Simulation summary

Within PET-OMat-S (machine-learned potential), Ag3RhCu6 (Pm) is found to have a shear modulus (Hill average) of 41.46 GPa, a Young's modulus (Hill average) of 112.3 GPa, a highest zone-centre vibration of the computed cell of 237.3 cm⁻¹, an energy of mixing from Rh2Cu3 and Ag2Cu3 in the R-3m structure of 38.87 meV/atom, a Poisson's ratio (Hill average) of 0.354 and a longitudinal speed of sound in a polycrystal of 4.375 km/s. Within optB88-vdW, rhombohedral ordered In0.8Al0.2P (#160) is found to have a hole mass (harmonic mean over directions) of 0.166 m_e. orthorhombic Rb3KBrCl3F4 (#38) was studied in r²SCAN, where its mean electronic relative permittivity equals 2.546 and its long-wavelength refractive index (mean over directions) equals 1.596. cubic Cu5Sr (#216) was studied in HSE06, where its computed band gap equals 0.0 eV. Within r²SCAN, tetragonal AlInCaTe4 (#125) is found to have a hole mass (harmonic mean over directions) of 0.531 m_e. Within PBEsol0, orthorhombic diantimony trisulfide (under uniaxial strain of +2% in the [001] direction, other dimensions fixed) is found to have a computed smallest direct gap of 2.711 eV. As measured, unstrained Sb2S3 (Pnma) has a smallest direct gap of 1.72 eV (single crystal, optical absorption). trigonal ordered AlP0.875As0.125 (#156) was studied in optB86b-vdW (remark: doubtful: it includes the strain energy of another functional's geometry), where its formation energy equals -0.6 eV/atom. tetragonal MgNaKTe2 (#119) was studied in vdW-DF3-opt1 (remark: without LO-TO splitting), where its highest zone-center phonon equals 249 cm-1. Within PBEsol, LiLa2AuO2Se2 (P-4m2) is found to have a volume of 19 Å³/atom. monoclinic ordered Na0.5Li1.5SrSe2 (#8) was studied in r²SCAN, where its mean distance from Li to its 4 nearest neighbours equals 2.685 Å and its mean distance from Na to its 4 nearest neighbours equals 2.763 Å.